crystal & symmetry & theory & remark & net spin moment [μ_B/atom] \\
\hline
tetragonal Mn$_{5}$Al & P4/mmm, no. 123 & LAK & doubtful: the run may have ended in a false, metastable or unconverged electronic or spin state & 2.89 \\